First-principles data

* Y4Rh2Au (space group R-3m): r2SCAN+SOC density of states within about 0.2 eV of the Fermi level 0.560 states/eV per atom
* Na4Cd4AsP3 (space group P-43m): mTASK hole mass (harmonic mean over directions) 0.220 m_e
* Hf3ZrPt4Al2Bi2 (space group C2): DFT (PBEsol) volume 20.8 Å³ per atom
* CsBi2F7, film with its surfaces parallel to the (100) planes, with a thickness of about 7 Å, orientation given in the ordered crystal's own axes: hybrid DFT (HSE06) theoretical smallest direct gap 5.080 eV
* (10-10) Cu2Al surface (space group P-3m1), d_slab = 14.2 Å: hybrid DFT (HSE06) (remark: doubtful: the cells may differ in a second way, such as a distortion that only some of them made, so their differences needn't come from the stated change) work function 4.26 eV
* Sc3Hf2N4 (space group C2/m): DFT (PBEsol) energy of formation -1.83 eV per atom
* Pd3Sb2S2 (space group I213), neutral Pd_{Sb} defect, relative to the pure elements, supercell of 28 atoms: r2SCAN+SOC (remark: doubtful: it includes the strain energy of another functional's geometry) defect formation energy 0.60 eV
* MgSiPAs (space group I212121), Se substituting for As, 1 in 10: DFT (r2SCAN) lattice constant a 5.742 Å, lattice constant b 5.848 Å, lattice constant c 10.54 Å, mean distance from the doped site to its 4 nearest neighbours 2.564 Å, change in volume per atom 0.205 %
* (0001) Ba3CrN3 surface (space group P63/m), d_slab = 5.4 Å: DFT (PBEsol) electron affinity 1.64 eV
* Na2CdSiSe4 (space group I-42m): AM05 volume 23.8 Å³ per atom
* LaPt6Ge3Si (space group P-6m2), Al substituting for Pt (11-fold site), 1 in 18: hybrid DFT (HSE06) substitution energy 1.07 eV
* ThTlAuS3 (space group Cmcm): TM theoretical band gap 1.66 eV
* (11-20) Ca4Ag2ZnGa surface (space group R-3m), d_slab = 12.8 Å: WC (remark: doubtful: it includes the strain energy of another functional's geometry) surface energy 0.87 J/m²
* (001) Cr2Rh5 surface (space group C2/c), d_slab = 10.1 Å: DFT (r2SCAN) (remark: doubtful) density of states within about 0.2 eV of the Fermi level 1.057 states/eV per atom, spin polarisation near the Fermi level 36.51 %, largest spin moment on one atom 3.416 μB
* PdCuZnAl (space group P4mm), (110) surface, 8.6 Å film: DFT (r2SCAN) work function 4.80 eV
* Sr6RhGa2 (space group P-62m): r2SCAN+SOC (remark: doubtful: it includes the strain energy of another functional's geometry) energy of formation -0.27 eV per atom
* (100) V8Mo3 surface (space group C2/m), d_slab = 10.7 Å: hybrid DFT (HSE06) density of states within about 0.2 eV of the Fermi level 0.779 states/eV per atom
* BiAlB2O6 (space group C2): DFT (PBEsol) elastic Debye temperature 282.1 K
* ZrAuZn2, (110) film, about 9 Å thick: DFT (PBEsol) (remark: doubtful) density of states within about 0.2 eV of the Fermi level 0.477 states/eV per atom
* Sn2Ge2Si9C (space group Cm): DFT (r2SCAN) elastic Debye temperature 474.9 K
* Mo2STe3 (space group P3m1), neutral V_{Te} defect (site 2 of 3), simulation box of 24 atoms: MS-B86bl theoretical widest gap near the Fermi level 0.202 eV, theoretical gap between filled and empty levels 0.202 eV
* (101) GdFe2B2 surface (space group I4/mmm), d_slab = 6.7 Å: hybrid DFT (HSE06) density of states within about 0.2 eV of the Fermi level 0.161 states/eV per atom, spin polarisation near the Fermi level 89.41 %, largest spin moment on one atom 6.950 μB
* RbSnCl3 (rubidium tin trichloride) (space group Amm2), (010) face, d_slab = 11.4 Å: DFT (PBEsol) (remark: doubtful: the cells may differ in a second way, such as a distortion that only some of them made, so their differences needn't come from the stated change) surface energy 0.05 J/m²
* GaAl3P3As (space group Amm2), neutral P_{Al} defect (next to 1 As and 3 P), relative to the pure elements, supercell of 32 atoms: hybrid DFT (HSE06) (remark: doubtful: it includes the strain energy of another functional's geometry) defect formation energy 3.53 eV